DFT results

## Na<sub>4</sub>RaP<sub>2</sub> (R-3m, No. 166)
PBEsol+SOC results
hole effective mass m<sub>h</sub>* harmonically averaged over directions: 0.280 m₀

## PdPtTe<sub>2</sub>O<sub>6</sub> (P-1, No. 2)
rVV10 results
hole effective mass m<sub>h</sub>* harmonically averaged over directions: 1.885 m₀
arithmetic mean of the Voigt and Reuss shear moduli: 19.37 GPa
VRH-averaged elastic modulus E: 50.62 GPa
maximum zone-centre vibrational frequency of the computational cell: 631.4 cm^-1
energy relative to the composition-weighted average of PdTeO<sub>3</sub> and PtTeO<sub>3</sub> in their P21/m forms: -1.649 meV per atom
Poisson's ratio (Hill): 0.307

## NaAgF<sub>6</sub> (R-3, No. 148)
DFT-LDA results
remark: doubtful
hole effective mass m<sub>h</sub>* harmonically averaged over directions: 3.686 m₀

## ordered Mg<sub>0.5</sub>Hg<sub>0.5</sub>S<sub>0.75</sub>Se<sub>0.25</sub> (P3m1, No. 156)
GLLB-SC results
hole effective mass m<sub>h</sub>* harmonically averaged over directions: 0.356 m₀

## ordered Mg<sub>0.5</sub>Hg<sub>0.5</sub>Te (Cm, No. 8)
DFT-LDA results
hole effective mass m<sub>h</sub>* harmonically averaged over directions: 0.207 m₀

## CdAl<sub>4</sub>As<sub>4</sub>Te (R3m, No. 160)
optB86b-vdW results
hole effective mass m<sub>h</sub>* harmonically averaged over directions: 0.330 m₀

## ordered IrBiSe<sub>0.5</sub>S<sub>0.5</sub> (P2<sub>1</sub>, No. 4)
GGA-PBEsol results
remark: doubtful
hole effective mass m<sub>h</sub>* harmonically averaged over directions: 0.343 m₀

## GaVO<sub>4</sub> (F-43m, No. 216)
HSE results
remark: doubtful
hole effective mass m<sub>h</sub>* harmonically averaged over directions: 2.738 m₀

## LuVSe<sub>4</sub> (I4<sub>1</sub>/a, No. 88)
r²SCAN results
remark: doubtful: the gap is so narrow that the bands may be inverted
hole effective mass m<sub>h</sub>* harmonically averaged over directions: 1.103 m₀

## BaPb<sub>5</sub>Sr<sub>2</sub>Ta<sub>4</sub>O<sub>18</sub> (P-6, No. 174)
GGA-PBEsol results
hole effective mass m<sub>h</sub>* harmonically averaged over directions: 1.117 m₀
arithmetic mean of the Voigt and Reuss shear moduli: 27.36 GPa
VRH-averaged elastic modulus E: 74.53 GPa
maximum zone-centre vibrational frequency of the computational cell: 796.0 cm^-1
energy relative to the composition-weighted average of Ba<sub>3</sub>SrTa<sub>2</sub>O<sub>9</sub> and Pb<sub>3</sub>SrTa<sub>2</sub>O<sub>9</sub> in their P63/m forms: -6.685 meV per atom
Poisson's ratio (Hill): 0.362

## AlB<sub>2</sub>P<sub>2</sub>Sb (P3m1, No. 156)
DFT-LDA results
hole effective mass m<sub>h</sub>* harmonically averaged over directions: 0.293 m₀

## SrGa<sub>2</sub>O<sub>4</sub> (C2, No. 5)
GGA-PBEsol results
hole effective mass m<sub>h</sub>* harmonically averaged over directions: 1.224 m₀
arithmetic mean of the Voigt and Reuss shear moduli: 34.49 GPa
VRH-averaged elastic modulus E: 88.63 GPa
Poisson's ratio (Hill): 0.285
longitudinal wave velocity of the polycrystalline aggregate: 4.892 km s⁻¹